## first saddle point on the reaction path for Al–As bond rupture by HBr in water-solvated AlCl2(H2O)-AsH2 (cluster model for AlAs), 3 further explicit waters, etchant at 1 mol/L, its parts already together, direct path with no adduct; at this point: H transfer
B3LYP-D4/C-PCM results
Al–As distance to the leaving group: 2.451 Å
magnitude of the imaginary wavenumber: 1062 cm⁻¹